Simulation summary

Ga2AlN3 [P3m1], +1% axial strain in the [0001] direction / PET-MAD-S 1.6+D3(BJ) (machine-learned potential) / E(ε) − E(0): 1.317 meV atom⁻¹ / stress along the uniaxial loading direction (positive for tension): 3.916 GPa
TiMoRu3Co3 [P4mm] / HSEsol+SOC / density of states within about 0.2 eV of the Fermi energy: 0.665 states/eV per atom
AlCo2Ni [P4/mmm] / r²SCAN / volume: 11.3 A^3/atom
CdMgS2 [Pmn21] / r2SCAN-L / volume: 23.8 A^3/atom
RbTlSe [R3m], fixed RbTlS cell / r²SCAN / average nearest-neighbor distance: 3.039 Å / mean bond length between the Se site and its 6 nearest neighbours: 3.101 Å
CsNa2LaCl6 [R3] / HISS / calculated direct gap Eg,dir: 7.254 eV / GH: 6.07 GPa / Young's modulus (Voigt–Reuss–Hill average): 15.94 GPa / elastic constant C11: 23.35 GPa / elastic constant C12: 12.10 GPa / elastic constant C13: 9.25 GPa
VGeO4 [I-4], -3% axial strain in the [001] direction / MS-PBEl / calculated E_gap: 0.65 eV
Mn6SiGe2 [P-62m] / r²SCAN / B0: 129 GPa
ordered RuGa0.5Al0.5 [Fm-3m], fixed Co2GaAl cell / r²SCAN / lowest optical-branch frequency at the BZ center (negative for an imaginary mode): 261.5 cm^-1
Ba2Ag2SeTeF2 [P4mm] / HISS+SOC / volume: 23.8 A^3/atom
AlNiP [P4/nmm] / OFR2 / density of states within about 0.2 eV of the Fermi energy: 0.125 states/eV per atom
KLaPbF6 [P3] / PET-MAD-S 1.6 (machine-learned potential) / lowest optical-branch frequency at the BZ center (negative for an imaginary mode): 19.47 cm^-1
SiO2 [C2], (010) plane strained biaxially by -2.4% / HISS / lowest optical-branch frequency at the BZ center (negative for an imaginary mode): 37.11 cm^-1
ordered HgSi0.25Ge0.75 [Pmm2] / HSE06 / enthalpy of formation: 0.22 eV/atom
ZrTi3Mo6Cr2 [R3m], fixed Hf3ZrMo6Cr2 cell / BEEF-vdW / density of states within about 0.4 eV of the Fermi energy: 0.809 states/eV per atom
Sr4SnTe5 [R-3m] / PET-MAD-S 1.6 (machine-learned potential) / lowest optical-branch frequency at the BZ center (negative for an imaginary mode): 36.44 cm^-1